formula; symmetry; system; functional; remark; result
Al4NAs3; Amm2; (001) plane strained biaxially by +1.5%; DFT-r2SCAN; -; "distance from N to its farthest first-shell neighbor 2.202 Å; relative change in the (001) interplanar spacing -1.665 %"
AlB2N3; P3m1; -0.5% uniaxial strain along [11-20]; DFT-r2SCAN; doubtful: a label or description may not fit the structure that was computed; distance from N to its farthest first-shell neighbor 1.682 Å
N; P-1; -; r2SCAN+D3(BJ); doubtful; distance from N to its farthest first-shell neighbor 1.093 Å
Be2Al2Si2P5N; P1; -; DFT-r2SCAN; -; distance from N to its farthest first-shell neighbor 2.013 Å
GaAl2N3; Imm2; (001) plane strained biaxially by -1%; DFT-r2SCAN; -; "distance from N to its farthest first-shell neighbor 1.955 Å; relative change in the (001) interplanar spacing 1.045 %"
Ge2N2O; Cmc21; -; DFT-r2SCAN; -; distance from N to its farthest first-shell neighbor 1.832 Å
B2NP; Pmn21; at 3 GPa; DFT-r2SCAN; -; "distance from N to its farthest first-shell neighbor 1.714 Å; relative volume change -1.276 %"
HgCN2; P21/c; -1.2% [001] uniaxial strain; r2SCAN+rVV10; -; "distance from N to its farthest first-shell neighbor 1.280 Å; mean transverse normal strain 0.283 %"